{"formula": "amorphous In-Ga-Zn-O (In:Ga:Zn = 2:1:1)", "case": "O atom (bonded to 3 In; 3.16 Å from the defect) at an O vacancy holding one H (charge -1; as H on metal; the missing O was bonded to 2 In and 1 Ga; nearest metals In at 1.9 Å, Ga at 2.1 Å, In at 2.3 Å, Zn at 2.7 Å and Zn at 3.2 Å)", "xc": "LAK on r2SCAN geometries", "remark": "such values missed their lab check; a learned potential made the glass; it may ionize in a larger cell; metals trap two of the electrons, and in HSE06 such forms are almost never as stable as charge +1", "nuclear quadrupole coupling constant C_Q of ¹⁷O [MHz]": 5.03}
{"formula": "amorphous InGaZnO4 generated with a cooling rate of 270 K/ps", "case": "O atom (bonded to 4 In; to 3 In without the defect; 2.60 Å from the defect) at interstitial H (charge -1; as H on metal; nearest metals In at 1.8 Å, In at 1.9 Å, In at 2.6 Å, Zn at 3.2 Å and In at 3.6 Å)", "xc": "LAK on r2SCAN geometries", "remark": "such values missed their lab check; a learned potential made the glass; usually not the lowest form at this charge", "nuclear quadrupole coupling constant C_Q of ¹⁷O [MHz]": 1.43}
{"formula": "amorphous In-Ga-Zn-O (In:Ga:Zn = 1:3:6)", "case": "O atom (neighbours Zn at 1.87 Å (which has 4 O), In at 2.05 Å (5 O), In at 2.07 Å (6 O); 2.4 Å from the defect) at interstitial H (charge -1; as H on metal; nearest metals Ga at 1.6 Å, Zn at 2.1 Å, In at 2.7 Å, Zn at 3.2 Å and Ga at 3.3 Å)", "xc": "r2SCAN", "remark": "such values missed their lab check; a learned potential made the glass; usually not the lowest form at this charge; includes a lasting rearrangement of the glass", "nuclear quadrupole coupling constant C_Q of ¹⁷O [MHz]": 4.66, "EFG asymmetry parameter η": 0.24}
{"formula": "amorphous Ga-Zn oxide (Ga:Zn = 1:2)", "case": "O atom (bonded to 1 Ga and 3 Zn at 1.87 to 2.16 Å), defect-free, quenched sample 1", "xc": "r2SCAN", "remark": "such values missed their lab check; a learned potential made the glass", "nuclear quadrupole coupling constant C_Q of ¹⁷O [MHz]": 3.31, "EFG asymmetry parameter η": 0.62}
{"formula": "amorphous In-Ga-Zn-O (In:Ga:Zn = 5:1:3)", "case": "O atom (bonded to 1 In, 1 Ga and 2 Zn; 3.12 Å from the defect) at interstitial H (charge +1; as a hydroxyl; nearest metals Zn at 2.4 Å, In at 2.5 Å, In at 2.8 Å, In at 3.0 Å and In at 3.1 Å)", "xc": "LAK on r2SCAN geometries", "remark": "such values missed their lab check; a learned potential made the glass", "nuclear quadrupole coupling constant C_Q of ¹⁷O [MHz]": -1.57}
{"formula": "amorphous In-Ga-Zn-O (In:Ga:Zn = 5:1:6)", "case": "O atom (bonded to 1 In and 3 Zn; 2.90 Å from the defect) at an O vacancy holding one H (charge -1; as H on metal; the missing O was bonded to 1 In and 3 Zn; nearest metals Zn at 1.6 Å, Zn at 1.8 Å, In at 2.0 Å, Zn at 2.2 Å and Zn at 3.1 Å)", "xc": "HSE06 on r2SCAN geometries", "remark": "such values missed their lab check; a learned potential made the glass; it may ionize in a larger cell; metals trap two of the electrons, and in HSE06 such forms are almost never as stable as charge +1", "nuclear quadrupole coupling constant C_Q of ¹⁷O [MHz]": -2.90}
{"formula": "a-InGaO (In:Ga = 1:1)", "case": "O atom (bonded to 3 Ga at 1.86 to 1.94 Å), melt-quench model no. 1, without defects", "xc": "LAK on r2SCAN geometries", "remark": "such values missed their lab check; a learned potential made the glass", "nuclear quadrupole coupling constant C_Q of ¹⁷O [MHz]": 6.11}
{"formula": "a-InGaO (In:Ga = 3:1)", "case": "O atom (bonded to 3 In and 1 Ga at 1.83 to 2.38 Å), melt-quench model no. 2, without defects", "xc": "HSE06 on r2SCAN geometries", "remark": "such values missed their lab check; a learned potential made the glass", "nuclear quadrupole coupling constant C_Q of ¹⁷O [MHz]": -2.71}
{"formula": "amorphous In-Ga-Zn-O (In:Ga:Zn = 1:3:2)", "case": "O atom (bonded to 1 In, 1 Ga and 2 Zn; 2.59 Å from the defect) at an O vacancy holding one H (charge +1; as H on metal; the missing O was bonded to 1 Ga and 3 Zn; nearest metals Ga at 1.7 Å, Zn at 2.1 Å, Zn at 2.1 Å, Zn at 2.3 Å and Ga at 3.0 Å)", "xc": "LAK on r2SCAN geometries", "remark": "such values missed their lab check; a learned potential made the glass", "nuclear quadrupole coupling constant C_Q of ¹⁷O [MHz]": -3.39}
{"formula": "amorphous In-Ga-Zn-O (In:Ga:Zn = 3:1:1)", "case": "O atom (bonded to 1 In and 3 Zn; 3.60 Å from the defect) at an O vacancy holding one H (charge -1; as H on metal; the missing O was bonded to 2 In and 2 Zn; nearest metals Ga at 1.6 Å, In at 1.6 Å, Zn at 2.1 Å, Ga at 3.2 Å and Zn at 3.4 Å)", "xc": "LAK on r2SCAN geometries", "remark": "such values missed their lab check; a learned potential made the glass; it may ionize in a larger cell; metals trap two of the electrons, and in HSE06 such forms are almost never as stable as charge +1; the sign means little, as η is near 1", "nuclear quadrupole coupling constant C_Q of ¹⁷O [MHz]": 0.93}
{"formula": "a-InGaO (In:Ga = 2:1)", "case": "O atom (bonded to 3 In and 1 Ga at 2.07 to 2.23 Å), melt-quench model no. 2, without defects", "xc": "r2SCAN with semicore states", "remark": "such values missed their lab check; a learned potential made the glass", "nuclear quadrupole coupling constant C_Q of ¹⁷O [MHz]": -2.13}
{"formula": "a-InZnO (In:Zn = 1:2)", "case": "O atom (bonded to 2 In and 2 Zn; 3.15 Å from the defect) at an O vacancy (charge 0; the missing O was bonded to 1 In and 3 Zn; nearest metals In at 1.3 Å, Zn at 1.7 Å, Zn at 2.4 Å, Zn at 2.6 Å and Zn at 3.5 Å)", "xc": "HSE06 on r2SCAN geometries", "remark": "such values missed their lab check; a learned potential made the glass", "nuclear quadrupole coupling constant C_Q of ¹⁷O [MHz]": 1.93}
{"formula": "amorphous In-Ga-Zn oxide (In:Ga:Zn = 4:1:1)", "case": "O atom (bonded to 3 In and 1 Zn at 2.06 to 2.31 Å), defect-free, quenched sample 1", "xc": "r2SCAN", "remark": "such values missed their lab check; a learned potential made the glass", "nuclear quadrupole coupling constant C_Q of ¹⁷O [MHz]": 2.95, "EFG asymmetry parameter η": 0.84}
{"formula": "amorphous In-Ga-Zn oxide (In:Ga:Zn = 2:1:3)", "case": "O atom (bonded to 1 In, 2 Ga and 1 Zn; 2.85 Å from the defect) at an O vacancy holding one H (charge -1; as H on metal; the missing O was bonded to 2 In and 1 Zn; nearest metals Zn at 1.8 Å, In at 2.1 Å, In at 2.3 Å, In at 3.3 Å and In at 3.4 Å)", "xc": "r2SCAN", "remark": "such values missed their lab check; a learned potential made the glass; metals trap two of the electrons, and in HSE06 such forms are almost never as stable as charge +1; includes a lasting rearrangement of the glass", "nuclear quadrupole coupling constant C_Q of ¹⁷O [MHz]": 3.90, "EFG asymmetry parameter η": 0.60}
{"formula": "amorphous In-Ga-Zn-O (In:Ga:Zn = 1:1:2)", "case": "O atom (bonded to 1 In, 1 Ga and 1 Zn at 1.83 to 2.11 Å), melt-quench model no. 5, without defects", "xc": "r2SCAN with semicore states", "remark": "such values missed their lab check; a learned potential made the glass", "nuclear quadrupole coupling constant C_Q of ¹⁷O [MHz]": 4.42}
{"formula": "a-GaZnO (Ga:Zn = 1:5)", "case": "O atom (bonded to 1 Ga and 2 Zn; 3.86 Å from the defect) at interstitial H (charge +1; as a hydroxyl; nearest metals Zn at 2.4 Å, Zn at 2.4 Å, Zn at 2.6 Å, Zn at 2.8 Å and Zn at 2.8 Å)", "xc": "LAK on r2SCAN geometries", "remark": "such values missed their lab check; a learned potential made the glass; includes a lasting rearrangement of the glass", "nuclear quadrupole coupling constant C_Q of ¹⁷O [MHz]": -2.41}
{"formula": "amorphous In-Zn oxide (In:Zn = 1:5)", "case": "O atom (bonded to 4 Zn; 2.84 Å from the defect) at an O vacancy holding two H (charge +2; as one H on metal and a hydroxyl; the missing O was bonded to 1 In and 3 Zn; nearest metals Zn at 1.9 Å, Zn at 2.2 Å, In at 2.3 Å, Zn at 2.8 Å and Zn at 3.1 Å)", "xc": "LAK on r2SCAN geometries", "remark": "such values missed their lab check; a learned potential made the glass", "nuclear quadrupole coupling constant C_Q of ¹⁷O [MHz]": 1.79}
{"formula": "amorphous In-Ga-Zn oxide (In:Ga:Zn = 2:2:1)", "case": "O atom (bonded to 2 In, 1 Ga and 1 Zn; to 1 In, 1 Ga and 1 Zn without the defect; 3.49 Å from the defect) at interstitial H (charge +1; as a hydroxyl; nearest metals Zn at 2.5 Å, Zn at 2.7 Å, Ga at 2.8 Å, In at 2.8 Å and In at 2.9 Å)", "xc": "r2SCAN", "remark": "such values missed their lab check; a learned potential made the glass", "nuclear quadrupole coupling constant C_Q of ¹⁷O [MHz]": -2.83, "EFG asymmetry parameter η": 0.64}
{"formula": "amorphous In-Zn oxide (In:Zn = 1:3)", "case": "O atom (bonded to 2 In and 2 Zn; 3.21 Å from the defect) at an O vacancy (charge 0; the missing O was bonded to 2 In and 2 Zn; nearest metals Zn at 1.6 Å, Zn at 1.8 Å, In at 1.9 Å, In at 2.8 Å and Zn at 2.9 Å)", "xc": "r2SCAN", "remark": "such values missed their lab check; a learned potential made the glass", "nuclear quadrupole coupling constant C_Q of ¹⁷O [MHz]": -2.33, "EFG asymmetry parameter η": 0.89}
{"formula": "amorphous In-Ga-Zn-O (In:Ga:Zn = 1:2:1)", "case": "O atom (bonded to 1 In and 3 Ga; to 1 In and 2 Ga without the defect; 3.99 Å from the defect) at an O vacancy (charge +2; the missing O was bonded to 3 Ga; nearest metals Ga at 2.5 Å, Ga at 2.7 Å, Ga at 3.3 Å, Zn at 3.3 Å and Zn at 3.4 Å)", "xc": "LAK on r2SCAN geometries", "remark": "such values missed their lab check; a learned potential made the glass; includes a lasting rearrangement of the glass", "nuclear quadrupole coupling constant C_Q of ¹⁷O [MHz]": -3.22}
{"formula": "a-GaZnO (Ga:Zn = 5:1)", "case": "O atom (bonded to 3 Ga; 3.07 Å from the defect) at an O vacancy (charge 0; the missing O was bonded to 2 Ga and 2 Zn; nearest metals Zn at 1.6 Å, Ga at 1.6 Å, Zn at 2.2 Å, Ga at 2.3 Å and Ga at 3.2 Å)", "xc": "LAK on r2SCAN geometries", "remark": "such values missed their lab check; a learned potential made the glass", "nuclear quadrupole coupling constant C_Q of ¹⁷O [MHz]": 5.50}
{"formula": "amorphous In-Ga-Zn oxide (In:Ga:Zn = 10:1:1)", "case": "O atom (bonded to 3 In; 3.44 Å from the defect) at interstitial H (charge +1; as a hydroxyl; nearest metals Ga at 2.4 Å, In at 2.6 Å, In at 2.9 Å, In at 3.1 Å and In at 3.3 Å)", "xc": "HSE06 on r2SCAN geometries", "remark": "such values missed their lab check; a learned potential made the glass; includes a lasting rearrangement of the glass", "nuclear quadrupole coupling constant C_Q of ¹⁷O [MHz]": 5.69}
{"formula": "amorphous In-Ga-Zn-O (In:Ga:Zn = 1:4:1)", "case": "O atom (bonded to 2 Ga and 1 Zn; 2.56 Å from the defect) at an O vacancy holding one H (charge -1; as H on metal; the missing O was bonded to 1 In and 2 Ga; nearest metals Ga at 1.4 Å, In at 1.9 Å, Ga at 2.1 Å, In at 3.4 Å and Ga at 3.5 Å)", "xc": "HSE06 on r2SCAN geometries", "remark": "such values missed their lab check; a learned potential made the glass; metals trap two of the electrons, and in HSE06 such forms are almost never as stable as charge +1; the sign means little, as η is near 1", "nuclear quadrupole coupling constant C_Q of ¹⁷O [MHz]": -4.12}
{"formula": "amorphous In-Ga-Zn-O (In:Ga:Zn = 3:1:2)", "case": "O atom (bonded to 1 In, 2 Ga and 1 Zn at 1.82 to 2.26 Å), melt-quench model no. 2, without defects", "xc": "r2SCAN with semicore states", "remark": "such values missed their lab check; a learned potential made the glass", "nuclear quadrupole coupling constant C_Q of ¹⁷O [MHz]": -2.99}